Crystal	Symmetry	Case	Method	Remark	Result	observed
(10-12)-oriented hexagonal CuDySi surface	P63/mmc, hexagonal	outermost layer CuSi, subsurface 2 Dy	r²SCAN	-	electron work function 3.2 eV	-
(112)-oriented tetragonal Al2CaZn2 surface	I4/mmm, tetragonal	outermost layer Zn, subsurface CaAl2	r²SCAN	-	E_surf 1.0 J m⁻²	-
(10-11)-oriented corundum-type indium sesquioxide surface	R-3c, rhombohedral	outermost layer O, subsurface In, from the bulk band edges	r²SCAN	-	conduction band minimum below the vacuum level 5.4 eV	In2O3 (Ia-3): electron affinity 4.5 eV
monoclinic Ga4S7Sn	Pc, monoclinic	S_Sn	DD-RSH-CAM	-	(+/2+) double donor level above the valence band 0.32 eV; (+/2+) double donor level below the conduction band 3.46 eV; (0/+) donor level above the valence band 0.57 eV; donor ionization energy (0/+) 3.20 eV; (2−/0) transition level above the valence band 2.00 eV; (2−/0) transition level below the conduction band 1.78 eV	-
SiSe2	P21/c	Br on Se's site, site 4e at 0.49 0.19 0.73	r²SCAN+rVV10 with HSE06 band edges	-	no. of unpaired e⁻ (charge +1) 0.00; no. of unpaired e⁻ (charge 0) 1; no. of unpaired e⁻ (charge -1) 0.00	-
Y0.75Ca0.25B6	Pm-3m	random alloy	r²SCAN	-	ΔH_mix -6.5 meV/atom; alloy interaction parameter -0.242 eV per shared site; calculated density 3.41 g cm⁻³; relative excess volume V^E/V_Vegard -0.2 %	-
(10-11)-oriented hexagonal tungsten disilicide surface	-	outermost layer half a plane of Si, subsurface Si	r²SCAN	-	isotropic surface stress f (tensile positive) 3.1 N/m	-
HfSiO4	-	F migration by the vacancy mechanism, zircon-type, on O's site, paired with a vacancy of O, charge +3	RPA+ on HSE06's orbitals	The guest and the vacancy have formal charges of one sign, so they may repel, and be kept together only by the definition; The r2SCAN search in 324 sites also met a path whose top is at only about 1.7 eV; this method missed its lab check	3D migration barrier 2.40 eV	-